Computed values

| Compound | Space group | Case | experiment | Method | Remark | Result |
|---|---|---|---|---|---|---|
| rutile-type calcium bromide (001) surface | - | 11.0 Å thick film | - | PBEsol+D3 | - | calculated bandgap energy 4.21 eV |
| potassium tantalum oxide K$_3$TaO$_8$ | I$\bar{4}$2m, tetragonal | neutral missing K atom (4-fold site), supercell of 24 atoms | - | SCAN | - | net spin magnetic moment per cell 1 Bohr magnetons; highest spin moment of any atom 0.110 Bohr magnetons |
| ScAgSn intermetallic | P31m, trigonal | - | - | r2SCAN meta-GGA | - | lattice parameter a 7.152 Å; c 4.328 Å |
| Ti2NbN3 | Immm | (001) surface, 4.5 Å film | - | DFT (PBEsol) | - | specific surface energy 2.90 J/m2 |
| L12 NbZn3 | Pm-3m | neutral Zn vacancy, 32-atom cell, Zn-rich | - | DFT-LDA | doubtful: it includes the strain energy of another functional's geometry | E$_{form}$ 2.57 eV |
| HfMoCN | P3m1 | Na substituting for Hf, 1 in 9 | - | DFT (PBEsol) | - | energy of substitution 3.13 eV |
| tin platinum sulfide SnPtS$_4$ | P2/m, monoclinic | isolated sheet, 3 ML | - | PBE+D3(BJ) | - | calculated bandgap energy 1.06 eV |
| HfSSe | P3m1 | sheet, 3 layers | - | DFT (PBE) | - | hole effective mass m$_h$* harmonically averaged over directions 0.219 m_0 |
| Bi$_6$SSe$_2$Te$_6$ | - | isolated sheet | - | MACE-MPA-0 (machine-learned potential) | doubtful: the cell and its end members may not have kept one structure | mixing energy relative to isostructural Bi$_2$SeTe$_2$ and Bi$_2$STe$_2$ sheets 2.225 meV atom⁻¹ |
| K2NiF4-type barium orthoplumbate (001) surface | - | 13.3 Å thick film | - | PBE+D3 | doubtful: it includes the strain energy of another functional's geometry | specific surface energy 0.70 J/m2 |
| Ti2GeO6 | C2 | - | - | rigid-ion Morse (force field) | doubtful | transverse acoustic velocity v$_T$ in polycrystalline form 2.655 km/s; Debye temperature from elastic wave velocities 339.0 K |
| ordered Si$_{1.5}$Ge$_{0.5}$C | C2, monoclinic | - | - | PET-MAD-S 1.6+D3(BJ) (machine-learned potential) | - | modulus of rigidity (Hill average) 115.0 GPa; Young's modulus (Voigt–Reuss–Hill average) 276.2 GPa |
| copper(I) iodide | P3m1, trigonal | isolated sheet, 2 ML | CuI (F-43m): electron affinity 2.1 eV | PBEsol+D3(BJ) | - | CBM depth below vacuum 2.93 eV |
| α-cristobalite GeO2 | P41212 | (001) surface, 7.3 Å film | - | DFT (PBE) | - | specific surface energy 1.36 J/m2 |
| indium gallium nitride In$_2$GaN$_3$ | Cmc2$_1$, orthorhombic | (100) surface plane, 15.6 Å thick film | - | PET-OMat-S (machine-learned potential) | - | specific surface energy 1.39 J/m2 |
| InAlSb2 | P-4m2 | - | - | DFT-LDA | - | volume 30.7 Å³ per atom |
| K2ClBr | P4/mmm | (110) surface, 9.8 Å film | - | HSE06@PBE | - | ionization potential (IP) 7.01 eV |
| gamma titanium aluminide | - | - | - | DFT (PBE) | - | volume 16.2 Å³ per atom |
| SrCaBrCl3 | R3m | - | - | DFT (PBE) | - | volume 28.8 Å³ per atom |
| ordered Mg$_{0.5}$Zn$_{0.5}$S$_{0.75}$Se$_{0.25}$ | P3m1, trigonal | neutral Mg-on-Zn antisite (next to 1 S and 3 Se), supercell of 32 atoms | - | DFT (PBEsol) | - | mean radial displacement of the defect's first coordination shell (positive outward) 0.079 Å; maximum host-atom displacement 0.118 Å |
| lead hafnium titanium oxide Pb$_3$Hf$_2$TiO$_9$ | Cm, monoclinic | - | - | DFT (PBE) | - | volume 14.0 Å³ per atom |
| ordered In$_{0.75}$Ga$_{0.25}$N | P3m1, trigonal | neutral missing N atom (site 1 of 4), supercell of 32 atoms | - | PBE+D3(BJ) | doubtful | net spin magnetic moment per cell 0.000 Bohr magnetons; highest spin moment of any atom 0.000 Bohr magnetons |
| ordered Sn$_{0.75}$Si$_{0.25}$O$_2$ | Cmmm, orthorhombic | neutral missing Sn atom (site 2 of 2), 24-atom supercell, elemental reference states | - | revPBE+D3(BJ) | doubtful: it includes the strain energy of another functional's geometry | E$_{form}$ 10.93 eV |
| cubic BAs | F-43m | (110) surface, 6.7 Å film | - | DFT (PBE) | - | ionization potential (IP) 5.22 eV |